{"compound": "TiPt3Se6Te2", "space_group": "P3m1", "system": "keeping the HfPt3Se6Te2 lattice", "method": "HSE12", "remark": "doubtful: the k-mesh, or the interpolation on it, may be too coarse", "maximum local spin moment [μ_B]": 0.093}
{"compound": "Mg2Mn2S3Se", "space_group": "Cm", "method": "PBEsol", "net magnetization [μ_B/atom]": 0.00}
{"compound": "Zr8In4GaSn3", "space_group": "I4/mmm", "system": "keeping the Zr8In4Al3Ga lattice", "method": "vdW-DF3-opt2", "calculated energy gap [eV]": 0.00}
{"compound": "Ti2AlN", "space_group": "P63/mmc", "method": "RPA@PBEsol", "remark": "doubtful: it includes the strain energy of another functional's geometry", "formation energy [eV/atom]": -1.17}
{"compound": "MgCuAs", "space_group": "I41md", "method": "MACE-MPA-0 (machine-learned potential)", "formation energy [eV/atom]": -0.22}
{"compound": "K2CdSnI6", "space_group": "R3", "system": "(0001)-plane biaxial strain: -1%", "method": "PBEsol", "mean atomic volume [Å³/atom]": 40.9}
{"compound": "SrMgAg5", "space_group": "I-4m2", "method": "LDA (VWN)", "calculated energy gap [eV]": 0.00}
{"compound": "VCr2B4", "space_group": "Immm", "method": "MN12-L", "electronic density of states near the Fermi level (within about 0.2 eV) [states/eV per atom]": 0.515}
{"compound": "Hf2Co2Pt", "space_group": "P4/mbm", "method": "PET-OMat-S (machine-learned potential)", "bulk modulus B0 [GPa]": 178}
{"compound": "RuPd2NiSi4", "space_group": "Pm", "method": "PBEsol", "mean atomic volume [Å³/atom]": 13.5}
{"compound": "TaNb2CN2", "space_group": "P3m1", "method": "PET-OMat-S (machine-learned potential)", "bulk modulus B0 [GPa]": 305}
{"compound": "TlInF6", "space_group": "R-3", "method": "SevenNet-0 (machine-learned potential)", "mean atomic volume [Å³/atom]": 16.6}
{"compound": "Pt2Cu3Al5", "space_group": "P4/mmm", "method": "HSE06", "calculated energy gap [eV]": 0.00}
{"compound": "Sn2Pt3S5Se5", "space_group": "P3m1", "method": "r2SCAN+D3(BJ)", "formation energy [eV/atom]": -0.48}
{"compound": "HfZr2S6", "space_group": "C2/m", "method": "r2SCAN+D3(BJ)", "harmonic mean of the directional hole effective masses [m₀]": 0.792}
{"compound": "LuPt2Al2", "space_group": "P4/nmm", "system": "-1% uniaxial strain parallel to [110]", "method": "PBEsol", "mean atomic volume [Å³/atom]": 17.5}